Zr₃Mn₃Co₃SiGe₂ (Imm2); DFT-HSE06; theoretical bandgap energy 1.29 eV
Ir₇In intermetallic (Fm3̄m); PET-OMat-S (machine-learned potential); volume 15.1 A^3/atom